Calculated properties

| Formula | Space group | Case | Functional | Remark | E_surf [J m-2] |
|---|---|---|---|---|---|
| Sc5PtAu4 | P4/mmm | (101) surface, 13.2 Å film | r2SCAN+SOC | doubtful: it includes the strain energy of another functional's geometry | 1.52 |
| LaYNi4Sn2 | P-6m2 | (11-20) surface, 10.9 Å film | r²SCAN | - | 1.35 |